DFT results

ordered VAs₀.₅P₀.₅ in Amm2; PBE (remark: doubtful: it includes the strain energy of another functional's geometry); energy of mixing from VP and VAs in the P63/mmc structure: 8.067 meV/atom